When Al2AsSb (space group Cm) is calculated with r²SCAN, the near-Fermi-level density of states (DOS, window half-width ≈ 0.2 eV) is 0.339 states/eV per atom.
When FeNiPt2 (space group P-6m2) is calculated with revPBE, the near-Fermi-level density of states (DOS, window half-width ≈ 0.2 eV) is 1.052 states/eV per atom, the mean Fermi speed is 3.080 10⁵ m/s, the spin polarisation of the electronic states near the Fermi level is -61.04 % and the maximum site-projected spin moment is 2.914 μ_B.
When AlCuO2 (space group P4mm) is calculated with LDA, the near-Fermi-level density of states (DOS, window half-width ≈ 0.2 eV) is 0.265 states/eV per atom and the mean Fermi speed is 1.761 10⁵ m/s.
When AsHgPZn2 (space group P4mm) is calculated with r2SCAN+rVV10, the near-Fermi-level density of states (DOS, window half-width ≈ 0.2 eV) is 0.297 states/eV per atom.
When CNNbW (space group Pmm2) (+1.5% shear strain between [001] and [010]) is calculated with GGA-PBE, the near-Fermi-level density of states (DOS, window half-width ≈ 0.2 eV) is 0.116 states/eV per atom, the energy relative to the unstrained structure is 1.634 meV atom⁻¹ and the stress in shear is 3.155 GPa.
We ran GGA-PBEsol on AlAu2 (space group I4/mmm) (on the lattice of ScAu2) and found that its near-Fermi-level density of states (DOS, window half-width ≈ 0.2 eV) is 0.283 states/eV per atom and its mean Fermi speed is 10.80 10⁵ m/s.
We ran LDA (VWN) on Ge2InScTe5 (space group P3m1) (remark: doubtful) and found that its near-Fermi-level density of states (DOS, window half-width ≈ 0.2 eV) is 0.153 states/eV per atom.
Experimentally, Ni3Fe (phase not stated) has an ordered moment of 2.91 μB (for Fe). When Ni3Fe (space group R-3m) is calculated with GGA-PBEsol, the near-Fermi-level density of states (DOS, window half-width ≈ 0.2 eV) is 1.181 states/eV per atom, the mean Fermi speed is 2.781 10⁵ m/s, the spin polarisation of the electronic states near the Fermi level is -68.09 % and the maximum site-projected spin moment is 2.480 μ_B.